Q: What does TASK give for LiCuGa2Se4 (I-4) (+0.75% uniaxial strain along [110])?
A: The calculated smallest direct gap is 1.885 eV.

Q: What does PBEsol give for gallium niobate (I-4) (+2% axial strain along [110] at fixed cross-section)?
A: The calculated band gap is 5.04 eV.

Q: What does MS1 give for NaSr2LaSe4 (P2/m) (-0.5% biaxial strain in the (001) plane)?
A: The energy relative to the unstrained cell is 0.475 meV/atom and the mean in-plane stress, positive in tension is -0.389 GPa.

Task: estimate the r2SCAN result for HgAl4As4Se (R3m).
Answer: volume 23.9 Å³/atom

Task: estimate the PET-OMat-S (machine-learned potential) result for Li2ZnGeTe4 (I-4).
Answer: shear modulus (Hill average) 13.09 GPa, Young's modulus (Hill average) 33.60 GPa, elastic constant C11 36.95 GPa, elastic constant C12 18.37 GPa, elastic constant C13 20.78 GPa and elastic constant C33 39.05 GPa

Q: What does HSE06 give for CdHgSTe (Pmm2) ((001) in-plane biaxial strain of -0.8%)?
A: The calculated band gap is 0.28 eV.

Q: What does PBEsol give for the Ti-Ta-Cu compound TiTaCu2 (Fm-3m)?
A: The bulk modulus is 178 GPa.

Task: estimate the SevenNet-0+D3(BJ) (machine-learned potential) result for strontium calcium iodide (SrCaI4) (P2/m) ((100) in-plane biaxial strain of -1%).
Answer: lowest optical phonon at the zone centre (negative if imaginary) 34.42 cm⁻¹

Task: estimate the r2SCAN result for β-mercuric sulfide (ε_[001] = +1%, uniaxial).
Answer: energy relative to the unstrained cell 0.162 meV/atom and uniaxial stress, positive in tension 0.212 GPa

Q: What does HSE03 give for the Rh-Zn-In compound Rh2ZnIn (P4/mmm)?
A: The volume is 14.9 Å³/atom.

Q: What does DD-r2SCANH give for indium aluminum oxide (In3AlO6) (P-6m2) (ε_[11-20] = +1.6%, uniaxial)?
A: The calculated band gap is 3.57 eV.

Task: estimate the HSE06+D3(BJ) result for 1T-titanium(IV) sulfide (ε_[11-20] = -2%, uniaxial) (remark: without LO-TO splitting).
Answer: highest zone-center phonon 423 cm-1

Q: What does TPSS give for silver gold tin antimonide (Ag7AuSn2Sb2) (Fmm2)?
A: The density of states within about 0.4 eV of the Fermi level is 0.316 states/eV per atom.

Task: estimate the MACE-MPA-0 (machine-learned potential) result for hafnium zirconium nickel silicide (HfZrNiSi3) (Amm2) (keeping the HfTiNiSi3 lattice).
Answer: lowest optical phonon at the zone centre (negative if imaginary) 113.2 cm⁻¹

Q: What does SevenNet-l3i5+D3(BJ) (machine-learned potential) give for calcium indate (Cmcm) (remark: without LO-TO splitting)?
A: The highest zone-center phonon is 608 cm-1.

Task: estimate the HSE06+D3(BJ) result for SbN2F5 (Immm).
Answer: formation energy -1.70 eV/atom

Task: estimate the PET-OMAD-S (machine-learned potential) result for cesium tin mercury chloride (Cs2SnHgCl6) (R-3) (remark: without LO-TO splitting).
Answer: highest zone-center phonon 228 cm-1

Task: estimate the PBEsol result for Ta3AlC2 MAX phase (pressure: 16 GPa) (remark: without LO-TO splitting).
Answer: highest zone-center phonon 760 cm-1

Task: estimate the optPBE-vdW result for Sc2SbS (P-6m2).
Answer: density of states within about 0.2 eV of the Fermi level 0.533 states/eV per atom and mean Fermi velocity 3.691 10⁵ m/s

Q: What does HSE03 give for the Ni-Zn compound NiZn8 (I4/mmm) (keeping the NiAg8 lattice)?
A: The calculated band gap is 0.00 eV.

Q: What does PBEsol give for europium manganese cobalt phosphide (EuMnCoP2) (I-4m2) (remark: without LO-TO splitting)?
A: The highest zone-center phonon is 435 cm-1.

Task: estimate the HSE06 result for barium tetrafluorostannate (P4/mmm).
Answer: electron effective mass 0.52 m_e

Q: What does revTPSS give for PbAg2S2 (P-3m1)?
A: The calculated band gap is 0.31 eV.

Q: What does LDA (VWN) give for PdCuAsO (P4/nmm)?
A: The density of states within about 0.2 eV of the Fermi level is 0.535 states/eV per atom.